DFT results

| Compound | Space group | Method | Closest In–S contact distance [angstrom] | Closest In–Br contact distance [angstrom] | Closest Pb–S contact distance [angstrom] |
|---|---|---|---|---|---|
| PbInS2Br | P21/m | r²SCAN+rVV10 | 2.45 | 2.56 | 2.77 |